Simulation summary

Within r²SCAN, Fe₃Pd₁₃ intermetallic [Amm2, orthorhombic] is found to have a shortest Fe–Pd bond length of 2.60 Å and a shortest Pd–Pd bond length of 2.66 Å.

FePd₆Au₂ intermetallic [C2/m, monoclinic] was studied in r²SCAN, where its calculated energy gap including spin-orbit interaction equals 0.00 eV.

Within r²SCAN, Ta₂NbSb (tantalum niobium antimonide) [P4₂/mmc, tetragonal] is found to have a volume of 18.3 Å3/atom.

Hf₂Zr₃TiN₆ (hafnium zirconium titanium nitride) [C2/m, monoclinic] was studied in HSE06, where its calculated band-gap energy equals 0.00 eV.

Ca₂Rh₅Ga₂Sb (calcium rhodium gallium antimonide) [P4/mbm, tetragonal] was studied in r²SCAN, where its formation energy per atom equals -0.68 eV/atom.

Within r2SCAN+rVV10, C₁₂N₂F₁₀ [C2/c, monoclinic] is found to have a formation energy per atom of -0.68 eV/atom.

Sc₁₃Ag₂ intermetallic [P1̄, triclinic] was studied in r²SCAN, where its Sc 3d partial density of states at the Fermi level per eV per Sc atom equals 1.03 and its Ag 4d partial density of states at the Fermi level per eV per Ag atom equals 0.069.

Sr₂FePaO₆ (strontium iron protactinium oxide) [Fm3̄m, cubic] was studied in r2SCAN+U, where its formation energy per atom equals -3.10 eV/atom.